1. gaseous WO(NMe2), name: (dimethylamido)oxotungsten: PBE0-D3(BJ)//ωB97X-D3(BJ) (remark: the doublet is spin-contaminated, so the true gap may differ much) change in electronic energy from quartet to doublet 0.31 eV
2. dissociation of adsorbed SiBr$_3$Cl into SiBr$_3$* and Cl* on Si-terminated t-MoSi$_2$(112) (tetragonal): harmonic transition-state theory on RPBE//rev-vdW-DF2 (remark: the reactant is unbound in this method, so this means little) log10 k$_{fwd}$ (s⁻¹) at 200 °C 6.2, log10 k$_{fwd}$ (s⁻¹) at 300 °C 7.5, log10 k$_{fwd}$ (s⁻¹) at 400 °C 8.4
3. reaction Al(N(CH3)2)I* → AlI* + N(CH3)2* on Al-terminated θ-CuAl2(001): RPBE//rev-vdW-DF2 reaction barrier measured from the adsorbed reactant 1.01 eV
4. 3C-SiC in F-43m, P on Si's site next to a vacancy of C, in its lowest form at each charge: hybrid DFT (HSE06) (remark: not checked against measurements) change in defect formation energy at -1.5% volumetric strain under hydrostatic deformation, charge state +1, Fermi level at the VBM -58 meV, change in defect formation energy at +1.5% volumetric strain under hydrostatic deformation, charge state +1, Fermi level at the VBM 45 meV, E$_f$(ε) − E$_f$(0) for charge state q = +1 with E$_F$ at the VBM, biaxial strain ε = +2% in the (001) plane, most favorable orientation 169 meV, strain-induced shift in formation energy for the lowest-energy defect orientation, uniaxial stress along [110], -1% strain, q = +1, E$_F$ = E$_{VBM}$ -51 meV, strain-induced shift in formation energy for the lowest-energy defect orientation, uniaxial stress along [110], +1% strain, q = +1, E$_F$ = E$_{VBM}$ -31 meV
5. bare Cu(111), ordered monolayer of the phosphonic acid C11H23O3P (R-PO(OH)2 → RPO3H* + ½ H2, R = undec-10-enyl), 4.55 molecules per nm², 1 per cell: rev-vdW-DF2 (remark: not checked against measurements) average reaction energy per adsorbate (uncoated surface and gas as reference, negative = favourable) -2.12 eV, area-normalised energy of reaction between the uncoated substrate and the vapour (negative when exothermic) -9.7 eV/nm², surface work function prior to functionalisation 5.06 eV
6. alpha-Al2O3 in R-3c, N on O's site next to N on O's site, charge +1, spin 1/2, about C1 symmetry, nucleus: O with 4 Al at 1.83 to 2.03 Å, 2.87 Å from the atom with the most spin: r2SCAN on HSE06 geometries ¹⁷O quadrupole coupling constant 2.18 MHz, local spin population from Voronoi analysis 0.018 electrons
7. FeSi2 in P4/mmm, randomly placed Fe vacancies, 6.2 per 100 lattice sites, or 19% of the Fe sites: r2SCAN on PBEsol geometries N(E$_F$) 0.23 states/(eV atom)
8. Cl-terminated Si$_{0.5}$Ge$_{0.5}$(100)-(2×1) (one Cl per dimer atom), reaction Cl* + SiH3Me → H* + SiH2MeCl (SiH3Me = methylsilane), A = 1.22 nm² per cell: r2SCAN+rVV10 (remark: one random arrangement of the alloy) bond distance of the new H-Ge bond in the final state 1.53 Å
9. SiMeCl3 adsorbed on Ir(111), with a quarter layer of O in fcc hollows (2×2), coverage 0.98 per nm², intact: rev-vdW-DF2 (remark: not checked against measurements; at best metastable, as a reacted form is lower in r2SCAN+rVV10) adsorbate binding energy E$_b$ (more negative = stronger binding) -0.59 eV
10. Cl on Zr's site in free-standing monolayer ZrNCl (β): dielectric-dependent range-separated hybrid r2SCAN thermodynamically stable charge state with the Fermi level at mid-gap -1 e, most positive thermodynamically stable charge 2 e, lowest stable charge state -2 e
11. tricarbonyl(2,3-dimethylbutadiene)ruthenium adsorbed on Si(100)-(2×1), with one Cl on each dimer atom, molecularly adsorbed at 0.85 per nm²: r2SCAN+rVV10 shortest nonbonded Ru···Cl distance between adsorbate Ru and surface Cl 4.04 Å
12. vanadium–antimony neutral-atom pair in isolation, lowest-energy spin-unrestricted solution found: scalar-relativistic r2SCAN difference between the numbers of majority- and minority-spin electrons at 1.4 Å 4, difference between the numbers of majority- and minority-spin electrons at 1.5 Å 4, difference between the numbers of majority- and minority-spin electrons at 1.6 Å 4, difference between the numbers of majority- and minority-spin electrons at 1.8 Å 2